- luberoite (Pt5Se4), (100) facet, top layer Se, then Pt: DFT (r2SCAN) workfunction 5.60 eV
- HfSiO4 (space group I41/amd), Al on Si's site next to N on O's site: PBE0 (remark: Al_Si–N_O(+4) has rearranged away from the named sites) (+4/+3) transition level above the valence band 1.69 eV
- B0.933Cr0.067As (space group F-43m), random alloy: DFT (r2SCAN) E_f -0.03 eV atom⁻¹
- BaNb4O11 (10-10) (space group P6322), top layer a half-occupied layer of Nb2O2, then 2 O and 2 O, from the bulk band edges: DFT (r2SCAN) ionization potential (IP) 8.41 eV
- HoAu3Al7 (space group R-3c), (0001) surface, ending in Ho over 3 Al and, on the other side, ending in 3 Al over Au3Al: DFT (r2SCAN) γ_avg 1.64 J m⁻², mean surface stress (fxx + fyy)/2 (tension positive) 1.3 N/m
- AlN, Al migration by the vacancy mechanism, wurtzite, charge -3: RPA+ on HSE06's orbitals (remark: not checked against measurements) migration barrier for a nearest-neighbor hop of 3.07 Å 2.48 eV
- wurtzite-stannite Cu2MgSiSe4, silicon-site phosphorus: hybrid DFT (HSE06) (+1/0) donor level above the valence band 1.16 eV, (+1/0) donor level below the conduction band 1.02 eV, (0/-1) acceptor level above the valence band 1.49 eV, (0/-1) acceptor level below the conduction band 0.69 eV
- 1T-HfSe2 (space group P-3m1), Nb on Hf's site, in the growth that favours it most: r²SCAN+rVV10 with HSE06 band edges defect formation energy ΔHD,q (q = +1, EF = EV) 0.19 eV, defect formation energy ΔHD,q (q = 0, EF = EV) 0.69 eV, defect formation energy ΔHD,q (q = -1, EF = EV) 1.51 eV
- SrMn2As2 (001) (space group I4/mmm), top layer a half-occupied layer of Sr, then As: DFT (r2SCAN) (remark: The ionisation energy lies outside the usual range, so it may be wrong) mean in-plane tensile surface stress -0.3 N/m
- BaGeSi3O9 (space group P-6c2), Si on Ge's site: r²SCAN with HSE06 band edges ZPL of the conduction-band-to-defect transition (initial charge state +1) 5.12 eV, lattice relaxation energy for electron capture by the +1 charge state 1.29 eV, average phonon energy for electron capture in charge state +1 87 meV, Huang–Rhys factor (lower bound) for electron capture in the +1 charge state 14.8, configuration-coordinate crossing-point barrier for electron capture by the +1 charge state 2.86 eV, luminescence band maximum for radiative capture of an electron by the defect with charge +1 3.84 eV
- ordered Cd0.25Zn0.75Se (001) (space group P-4m2), top layer a half-occupied layer of Zn, then Se, Zn, Se and Cd: r²SCAN+rVV10 Zn surface-atom displacement along the outward normal, referenced to the slab center -1.20 Å
- ordered Mg0.5Hg0.5Te (01-18) (space group R3m), top layer HgTe (out of MgHgTe2), then MgHgTe2 and, on the other side, top layer MgTe (out of MgHgTe2), then MgHgTe2: r²SCAN+rVV10 γ_avg 0.40 J m⁻², mean surface stress (fxx + fyy)/2 (tension positive) 0.2 N/m
- Fe2GeO5 (001) (space group P-1), top layer 2 O, then Fe and O, from the bulk band edges: r²SCAN+U conduction band minimum below the vacuum level 5.16 eV
- Ba3(BO3)As (space group P63/mmc), barium vacancy defect, 4f position, fractional coordinates 1/3, 2/3, 0.6: r²SCAN with HSE06 band edges (remark: further charges may be stable) number of singly occupied orbitals in the -1 charge state 1, number of singly occupied orbitals in the -2 charge state 0.00
- Al2GeO4F2 (space group Pnma): DFT (r2SCAN) calculated direct band gap 5.23 eV
- ZrRu3C (111) (space group Pm-3m), top layer a half-occupied layer of C, then ZrRu3: DFT (r2SCAN) workfunction 5.01 eV
- hexagonal GaN, gallium-site chromium: r²SCAN with HSE06 band edges emission FWHM at 300 K for hole capture in charge state 0 0.52 eV
- GaAl(BO3)2 (space group R-3), (10-14) surface, ending in 2 O over GaAlB2O2: DFT (r2SCAN) surface energy γ 0.97 J m⁻²
- SrZrBr6 (space group C2/m): hybrid DFT (HSE06) calculated energy band gap of an isolated layer 3.82 eV
- beta-Si3N4 (space group P63/m), silicon-site zirconium: DFT (r2SCAN) (remark: some electrons of Zr_Si(-2) may be the host's own) (-1/-2) double acceptor level above the valence band 4.52 eV
- Cs2SnI6 (space group Fm-3m), (331) surface, ending in 2 I (out of CsI3) over CsI (out of CsI3) and Sn: r²SCAN+rVV10 surface energy γ 0.17 J m⁻²
- alpha-NaFeO2-type SrHfN2 (space group R-3m), interstitial Hf, in the growth that favours it most: r²SCAN with HSE06 band edges (remark: further charges may be stable) defect formation energy ΔHD,q (q = +4, EF = EV) 0.95 eV, defect formation energy ΔHD,q (q = +3, EF = EV) 2.12 eV, defect formation energy ΔHD,q (q = +2, EF = EV) 3.30 eV, defect formation energy ΔHD,q (q = +1, EF = EV) 4.48 eV, defect formation energy ΔHD,q (q = 0, EF = EV) 5.67 eV
- orthorhombic BaSiO3, barium vacancy hopping, ion charge: 2, path: the easiest that leads in all three directions: r²SCAN on a learned potential's paths migration barrier Em for 3D percolation 1.22 eV
- baddeleyite (ZrO2), zirconium-site niobium paired with zirconium-site magnesium: hybrid DFT (HSE06) pairing energy for (Mg(Zr)-Nb(Zr))′ from Mg(Zr)′′ + Nb(Zr)^• (positive = bound) 0.55 eV, pairing energy for (Mg(Zr)-Nb(Zr))′′ from Mg(Zr)′′ + Nb(Zr)^× (positive = bound) 0.10 eV, pairing energy for (Mg(Zr)-Nb(Zr))′′′ from Mg(Zr)′′ + Nb(Zr)′ (positive = bound) -0.30 eV
- pyrochlore Ca2Ta2O7 (110), top layer a half-occupied layer of O, then a half-occupied layer of CaTa, a half-occupied layer of O and CaTaO3, from the bulk band edges: hybrid DFT (HSE06) ionization potential (IP) 6.21 eV
- NiGeTe4 (space group P2/m): r²SCAN+rVV10 exfoliation energy per unit area 24.5 meV Å⁻², energy per atom required to isolate a layer from the bulk 105 meV atom⁻¹, exfoliation energy from a more stable stacking 30.1 meV Å⁻², monolayer density of states at the Fermi level 0.59 per eV per atom, monolayer WF 4.94 eV
- LaZnSbO (space group P4/nmm), zinc vacancy defect: hybrid DFT (HSE06) (0/-1) acceptor level above the valence band 0.01 eV, (0/-1) acceptor level below the conduction band 0.57 eV, (-1/-2) double acceptor level above the valence band 0.05 eV, (-1/-2) double acceptor level below the conduction band 0.53 eV
- strontium chlorapatite (Sr5(PO4)3Cl), (10-10) facet, top layer a half-occupied layer of Sr, then 2 O, from the bulk band edges: DFT (r2SCAN) conduction band minimum below the vacuum level -0.70 eV
- Mg2TaN3 (space group C2/m), (10-1) surface, ending in Mg2TaN3 over Mg2TaN3, from the bulk band edges: hybrid DFT (HSE06) conduction band minimum below the vacuum level 2.76 eV
- Sr2BiIrO6 (0001) (space group R-3), top layer a half-occupied layer of Bi, then Sr: DFT (r2SCAN) workfunction 3.28 eV
- GeSi2As3 (20-1) (space group C2/m), top layer As, then 2 As, from the bulk band edges: r²SCAN+rVV10 conduction band minimum below the vacuum level 4.10 eV
- Ca4MgAu (100) (space group F-43m), top layer 2 Au, then 2 Ca: DFT (r2SCAN) workfunction 2.98 eV